First-principles data

* gaseous AlMe2(dmp)⁺, doublet, cation of: (3-dimethylaminopropyl)dimethylaluminium: ωB97X-D3(BJ) shortest central atom–ligand distance d(Al–C) 1.934 Å, longest centre–ligand distance r_max(Al–C) 2.367 Å, d(Al–N) 2.000 Å, smallest angle subtended at aluminum by two bonded carbon atoms 102 deg, largest carbon–aluminum–carbon bond angle 132 deg, smallest C–Al–N valence angle 86 deg
* gaseous AlMePh⁺, singlet, cation of: methyl(phenyl)aluminium: ωB97X-D3(BJ) shortest central atom–ligand distance d(Al–C) 1.884 Å, longest centre–ligand distance r_max(Al–C) 1.905 Å, ∠C–Al–C 180 deg
* gaseous Al(allyl)2⁻, singlet, anion of: bis(allyl)aluminium: ωB97X-D3(BJ) shortest central atom–ligand distance d(Al–C) 2.111 Å, longest centre–ligand distance r_max(Al–C) 4.029 Å, allyl-Al-allyl angle 83 degrees
* gaseous AlMe3(C2H4)⁺, doublet, cation of: (ethylene)trimethylaluminium: ωB97X-D3(BJ) shortest central atom–ligand distance d(Al–C) 1.926 Å, longest centre–ligand distance r_max(Al–C) 2.504 Å, smallest angle subtended at aluminum by two bonded carbon atoms 100 deg, largest carbon–aluminum–carbon bond angle 142 deg, smallest C-Al-C2H4 angle 102 degrees, largest C-Al-C2H4 angle 104 degrees